{"formula": "beta-Ga2O3 (010) (clean surface)", "case": "surface Ga atom (bonded to 3 O, and to C of the adsorbate; 0.1 Å above the adsorbate-free surface's top heavy atom) beside intact adsorbed acetylacetone (enol), coverage 0.73 per nm²", "xc": "PBEsol ΔSCF on r2SCAN+rVV10 geometries", "remark": "its lab check passed, but had no case like this; the surface is metastable, as it has a lower form; its calibration, in a metal, may not carry over; at best metastable, as a reacted form is lower; a bond of the surface opens", "Ga 2p3/2 core ionization energy (relative to the vacuum level of the surface with no adsorbate, calibrated using one experimental peak) [eV]": 1122.61}